monoclinic PbCdBr₂I₂ (#12), [010]–[001] shear strain: +1.12% | HSE06+D3 | mean nearest-neighbour (NN) spacing: 2.924 Å | min. I–1NN distance: 2.994 Å | maximum first-shell I–neighbour separation r_max: 3.235 Å
rhombohedral HgCdSe₂ (#160), in the HgZnSe₂ lattice | DFT-r2SCAN | mean nearest-neighbour (NN) spacing: 2.561 Å | average distance from the Cd site to its 4 nearest neighbors: 2.557 Å
MgZn4S4Se (R3m), +3% biaxial strain in the (0001) plane, other dimensions held | DFT-r2SCAN | mean nearest-neighbour (NN) spacing: 2.394 Å | min. Zn–1NN distance: 2.362 Å | maximum first-shell Zn–neighbour separation r_max: 2.479 Å
cubic Mg₂LiAg (#225), in the Mg₂PtAg lattice | DFT-r2SCAN | mean nearest-neighbour (NN) spacing: 2.782 Å | average distance from the Li site to its 8 nearest neighbors: 2.782 Å
monoclinic LaGaSe₂ (#4), under biaxial strain of +3% in the (001) plane, other dimensions fixed | DFT-HSE06 | mean nearest-neighbour (NN) spacing: 2.710 Å | min. Ga–1NN distance: 2.510 Å | maximum first-shell Ga–neighbour separation r_max: 3.469 Å
delta-gallium selenide (#186), uniaxial [112̄0] strain of +2%, laterally clamped | r2SCAN+D3(BJ) | mean nearest-neighbour (NN) spacing: 2.446 Å | min. Ga–1NN distance: 2.433 Å | maximum first-shell Ga–neighbour separation r_max: 2.472 Å
Na2HgSiS4 (I-42m), on the lattice of Na2HgSiSe4 | DFT-HSE06 | mean nearest-neighbour (NN) spacing: 2.424 Å | average distance from the S site to its first coordination shell: 2.168 Å
orthorhombic Al₂BAs₃ (#44), under biaxial strain of +1% in the (100) plane, other dimensions fixed | DFT-PBEsol | mean nearest-neighbour (NN) spacing: 2.225 Å | min. Al–1NN distance: 2.435 Å | maximum first-shell Al–neighbour separation r_max: 2.484 Å
tetragonal ScMnAsO (#129), under biaxial strain of +1% in the (001) plane, other dimensions fixed | DFT-r2SCAN | mean nearest-neighbour (NN) spacing: 2.313 Å | min. As–1NN distance: 2.500 Å | maximum first-shell As–neighbour separation r_max: 2.500 Å
CsCl-type RhMn, in the RhGa lattice | DFT-r2SCAN | mean nearest-neighbour (NN) spacing: 2.601 Å | average distance from the Mn site to its 8 nearest neighbors: 2.601 Å
rhombohedral PbHg₄SeTe₄ (#160), in the CdHg₄SeTe₄ lattice | DFT-r2SCAN | mean nearest-neighbour (NN) spacing: 2.788 Å | average distance from the Pb site to its 4 nearest neighbors: 3.027 Å
tetragonal Sn₂PbSi₅ (#111), in the Sn₂GeSi₅ lattice | DFT-r2SCAN | mean nearest-neighbour (NN) spacing: 2.420 Å | average distance from the Pb site to its 4 nearest neighbors: 2.571 Å
Pd2AgAs (Fm-3m), on the lattice of Pd2AgSb | DFT-r2SCAN | mean nearest-neighbour (NN) spacing: 2.813 Å | average distance from the As site to its 8 nearest neighbors: 2.813 Å
trigonal Pt₃Au₂Cu (#164), uniaxial [11̄00] strain of -1.5%, laterally clamped | DFT-r2SCAN | mean nearest-neighbour (NN) spacing: 2.680 Å | min. Cu–1NN distance: 2.605 Å | maximum first-shell Cu–neighbour separation r_max: 2.787 Å
tetragonal CaTiN₂ (#122), in the CaSnN₂ lattice | DFT-r2SCAN | mean nearest-neighbour (NN) spacing: 2.112 Å | average distance from the Ti site to its 4 nearest neighbors: 1.965 Å
tetragonal Mo₃HfCN₃ (#99), in the Ti₃HfCN₃ lattice | DFT-r2SCAN | mean nearest-neighbour (NN) spacing: 2.129 Å | average distance from the Mo site to its 6 nearest neighbors: 2.183 Å
orthorhombic V₃Ru (#63), in the Ti₃Ru lattice | DFT-r2SCAN | mean nearest-neighbour (NN) spacing: 2.689 Å | average distance from the V site to its 14 nearest neighbors: 2.904 Å
zinc-blende GaAs (F-43m), +2% biaxial strain in the (110) plane, other dimensions held | DFT-r2SCAN | mean nearest-neighbour (NN) spacing: 2.478 Å | min. Ga–1NN distance: 2.478 Å | maximum first-shell Ga–neighbour separation r_max: 2.496 Å
TaIrPtAl (R3m) | DFT-PBEsol (remark: doubtful) | mean nearest-neighbour (NN) spacing: 2.709 Å | lattice parameter a: 4.432 Å | cell parameter along the c axis: 10.88 Å | average distance from the Pt site to its 8 nearest neighbors: 2.716 Å
orthorhombic SrPdH₄ (#71), [001]–[100] shear strain: +3% | DFT-r2SCAN | mean nearest-neighbour (NN) spacing: 1.807 Å | min. H–1NN distance: 1.632 Å | maximum first-shell H–neighbour separation r_max: 1.632 Å
phi-AgIn₂, under biaxial strain of -4.5% in the (110) plane, other dimensions fixed | DFT-r2SCAN | mean nearest-neighbour (NN) spacing: 2.834 Å | min. Ag–1NN distance: 2.739 Å | maximum first-shell Ag–neighbour separation r_max: 2.913 Å
orthorhombic nickel germanide, uniaxial [010] strain of +3%, laterally clamped | DFT-r2SCAN | mean nearest-neighbour (NN) spacing: 2.338 Å | min. Ni–1NN distance: 2.338 Å | maximum first-shell Ni–neighbour separation r_max: 2.888 Å
tetragonal Mg₂CuGaSe₄ (#121), uniaxial [110] strain of +2.4%, laterally clamped | DFT-r2SCAN | mean nearest-neighbour (NN) spacing: 2.479 Å | min. Mg–1NN distance: 2.573 Å | maximum first-shell Mg–neighbour separation r_max: 2.584 Å
In3Ge (I4/mmm), on the lattice of In3Sn | DFT-r2SCAN | mean nearest-neighbour (NN) spacing: 3.337 Å | average distance from the Ge site to its 12 nearest neighbors: 3.349 Å